{"formula": "FePt2Ni", "sg": "P4/mmm", "xc": "r²SCAN+SOC", "density of states within about 0.2 eV of the Fermi level [states/eV per atom]": 0.589, "largest spin moment on one atom [μB]": 3.433, "largest orbital moment on one atom, in size [μB]": 0.070}
{"formula": "orthorhombic HfSi2GeO8", "sg": "Cmm2", "xc": "DFT-HSE06", "calculated smallest direct gap [eV]": 4.647}